Hg₂Mg₅ZnS₄Te₄ (P1, No. 1) / PBEsol / mean electron effective mass: 0.13 m_e
Mg₂Cd₂ZnS₃Se₂ (P1, No. 1) / TASK / mean electron effective mass: 0.26 m_e